Computed values

HInO<sub>2</sub> (Pmn2<sub>1</sub>), (110) surface / DFT-r2SCAN / surface energy 0.9 J/m²
hafnium molybdenum oxide HfMoO<sub>4</sub> (P2/c), (110) surface / DFT-r2SCAN / surface energy 1.2 J/m²
Cr<sub>2</sub>LiO<sub>12</sub>P<sub>3</sub> (Cc), (010) surface / DFT-r2SCAN / surface energy 1.1 J/m²
N<sub>2</sub>OSi<sub>2</sub> (Cmc2<sub>1</sub>), (010) surface / r2SCAN+rVV10 / surface energy 2.4 J/m²
SrCaSi (Pnma), (001) surface / DFT-r2SCAN / surface energy 0.7 J/m²
lithium magnesium silicide Li<sub>2</sub>Mg<sub>3</sub>Si<sub>2</sub> (R-3m), (11-20) surface / DFT-r2SCAN / surface energy 0.8 J/m²
B2 MnNi (Pm-3m), (210) surface / DFT-r2SCAN / surface energy 2.2 J/m²
zirconium iron silicide ZrFe<sub>5</sub>Si<sub>3</sub> (P2<sub>1</sub>/m), (10-1) surface / DFT-r2SCAN / surface energy 2.1 J/m²